First-principles data

tetragonal ZrNi2Si2 (001) (space group I4/mmm, No. 139) | the study of adsorption in HSE06+D4 (starting from r²SCAN's structures) | ΔE_ads(CH3) at the HSE06-D4 level: -0.58 eV